| crystal | system | method | remark | effective electron correlation energy, U_eff, of the defect in charge state +1 [eV] | effective electron correlation energy, U_eff, of the defect in charge state 0 [eV] |
|---|---|---|---|---|---|
| carbon vacancy near the interface of SiO₂ with the two polar faces of 4H-SiC in model 3 | 1.2 Å from the SiO₂/4H-SiC(0001) interface (Si face, interface 1), on the SiC side, site bonded to 4 Si | TASK | one site in one model; the defect moves or rebonds away from this site; the same calculation in HSE06 missed its lab check | -0.63 | 1.88 |